DFT results

| crystal | system | functional | remark | free-surface segregation energy (substitutional, bulk NiAl reference, solute on the NiAl fracture face, negative = binding) [eV] |
|---|---|---|---|---|
| interfacial Mn replacing Al in the CSL-matched interface of NiAl(110) with a two-layer graphene stack | area per solute 1.04 nm², commensurate at 9:20 surface cells, twist angle of 30°, in-plane strains of 0.8% and -1.2% in the graphene | r2SCAN+rVV10 | not checked against measurements; an idealized interface, with no sites tried inside the graphene | 0.04 |